DFT results

formula; symmetry; case; functional; remark; result
TS for F penetration into the Al/Ni-terminated NiAl(110) surface; -; 1.4 F atoms/nm², between its most stable site up to 2.15 Å deep and that 2.15 to 4.3 Å deep; rev-vdW-DF2; -; "lower of the two F vibrational frequencies perpendicular to the path (host atoms fixed) 374 cm-1; higher frequency of the two F modes orthogonal to the reaction coordinate in a rigid host 411 cm-1"
Na2CdPb; F-43m; r2SCAN structure; PBEsol + Boltzmann transport with a constant mean free path; the same calculation in r2SCAN missed its lab check; "effective carrier density derived from the magnitude of the averaged Hall coefficient at 295 K 0.483 ×10²² cm⁻³; Hall-effect mobility at 295 K per nm of carrier mean free path 3.30 cm2/V·s"
H interstitial in an amorphous Ga-Zn mixed oxide (Ga:Zn = 2:1 by moles of metal); -; 168-atom sample no. 2; DD-PBE0; "a learned potential made the glass; the activation energy is too high, to judge by measurements"; long-range Em from the lowest-energy site in the +1 charge state 1.20 eV
gaseous InClI2⁻; -; doublet, anion of: chlorodiiodoindium; ωB97X-D3(BJ); -; "harmonic wave number ν̃ of vibration 1 of 6 in order of increasing energy 43 cm-1; harmonic wave number ν̃ of vibration 2 of 6 in order of increasing energy 65 cm-1; harmonic wave number ν̃ of vibration 3 of 6 in order of increasing energy 77 cm-1; harmonic wave number ν̃ of vibration 4 of 6 in order of increasing energy 167 cm-1; harmonic wave number ν̃ of vibration 5 of 6 in order of increasing energy 187 cm-1; harmonic wave number ν̃ of vibration 6 of 6 in order of increasing energy 294 cm-1"
gas-phase reaction AuCl(SMe2) → AuCl + Me2S; -; -; CCSD(T)//PBE0-D3(BJ); -; bond dissociation enthalpy at 298 K 213.0 kJ mol⁻¹
alpha-Al2O3; -; H(i) center, net spin 1 μB at charge 0 and 0 μB at charge -1; r2SCAN meta-GGA; "one charge is never the lowest (negative U); such values missed their lab check"; "Franck–Condon shift dFC in charge state 0, from the geometry of charge state -1 2.38 eV; Huang–Rhys factor S for relaxation in charge state 0 from the geometry of charge state -1 41; effective phonon frequency ħΩ for charge state 0 in the 0/-1 configuration coordinate diagram 53 meV; Franck–Condon shift dFC in charge state -1, from the geometry of charge state 0 2.36 eV; Huang–Rhys factor S for relaxation in charge state -1 from the geometry of charge state 0 40; effective phonon frequency ħΩ for charge state -1 in the 0/-1 configuration coordinate diagram 55 meV"
vacancy on an O site in a stack of amorphous Al2O3 with TiN(001) electrodes on both sides; -; 2.2 Å from the electrode's outer plane at interface 1, at a site bonded to 3 Al + 1 Ti, 8.6×10¹³ per cm²; GGA-PBEsol; "one site in one model; includes a wider rearrangement of the stack; not checked against measurements"; "ΔEf at the gate-electrode Fermi level, O2 molecules as reference 6.27 eV; scavenging energy to move this site's O into the electrode (negative if favourable), on an inner site of the electrode's N, which is pushed towards the interface or into it 7.44 eV; scavenging energy for moving this site's O into an existing N vacancy in the electrode (negative = favourable) 1.97 eV; E(O moved to nearer interface) − E(O at this site) 1.49 eV"
rutile TiO2 supercell (8 formula units) with 1 Hf substituting for Ti; -; (110) film clamped to the lattice of SnO2, space group Cm, the ideal rutile cell's axes a ≤ b, single domain at 0 K and fixed strain; r²SCAN+rVV10 with PBEsol's Born charges and ε∞; "this method missed its lab check; functionals give different space groups; for one orientation of the dopants; the cell is polar, so this may be a frozen ferroelectric's response; undoped rutile TiO2 comes out much too soft"; "mean static relative permittivity 107; static relative permittivity along the film normal 108; static relative permittivity along the a axis 81.4; zero-frequency dielectric constant for E ∥ b 81.4; c-axis static dielectric constant 158"